{"formula": "Ba4 Co3 Nb1 O12", "sg": "P1, #1", "xc": "r2SCAN+U", "magnetic moment [μB per atom]": 0.00}
{"formula": "Zr2MnFe3", "sg": "P63/mmc", "xc": "DFT-r2SCAN", "magnetic moment [μB per atom]": 1.22}
{"formula": "KBiVBr6", "sg": "P-31c", "xc": "r2SCAN+U+rVV10", "magnetic moment [μB per atom]": 0.33}
{"formula": "Mn5 Ru1", "sg": "Cmmm, #65", "xc": "DFT-r2SCAN", "magnetic moment [μB per atom]": 0.00}
{"formula": "Mn1 S4 Sc2", "sg": "C2/m, #12", "xc": "DFT-r2SCAN", "magnetic moment [μB per atom]": 0.00}
{"formula": "Na2 Np1 O6 Sr3", "sg": "C2/m, #12", "xc": "DFT-r2SCAN", "magnetic moment [μB per atom]": 0.00}
{"formula": "F12 Fe3 Sr1 Tl2", "sg": "C2/m, #12", "xc": "r2SCAN+U", "magnetic moment [μB per atom]": 0.22}
{"formula": "C1 P2 Sc4", "sg": "Pbam, #55", "xc": "DFT-r2SCAN", "magnetic moment [μB per atom]": 0.17}
{"formula": "Mn1 Pd8 V2", "sg": "C2/m, #12", "xc": "DFT-r2SCAN", "magnetic moment [μB per atom]": 0.06}
{"formula": "Cr7(PO4)6", "sg": "P-1", "xc": "r2SCAN+U", "magnetic moment [μB per atom]": 0.00}
{"formula": "Br6 Ga2 U1", "sg": "P2_1/c, #14", "xc": "r2SCAN+U", "magnetic moment [μB per atom]": 0.22}
{"formula": "RbKPuBr6", "sg": "Cc", "xc": "r2SCAN+U", "magnetic moment [μB per atom]": 0.44}
{"formula": "Cu(NH3)2CO3", "sg": "P2_1/c, #14", "xc": "r2SCAN+U+rVV10", "magnetic moment [μB per atom]": 0.00}
{"formula": "Ir1 Pt5 Ti6", "sg": "C2/m, #12", "xc": "DFT-r2SCAN", "magnetic moment [μB per atom]": 0.00}
{"formula": "Br1 Cl6 K2 Mo1", "sg": "P1, #1", "xc": "r2SCAN+U+rVV10", "magnetic moment [μB per atom]": 0.10}
{"formula": "Ag1 F8 Rb6", "sg": "P-1, #2", "xc": "DFT-r2SCAN", "magnetic moment [μB per atom]": 0.07}